Calculated properties

- Ba₃Hf₂KNbO₁₀ (Amm2, no. 38): HSE06 theoretical bandgap energy 2.5 eV